## O (interstitial) at a grain boundary in NiAl (CsCl prototype, asymmetric Σ75, (3 -4 0)/(2 -11 10), 52.2°), site ranked 2 of 141 from the most stable by a learned potential, 0.81 solute atoms per nm²
DFT-r2SCAN results
remark: not checked against measurements; may depend on the cell's size
energy change on segregation from the most stable site in bulk NiAl (negative for binding): -1.94 eV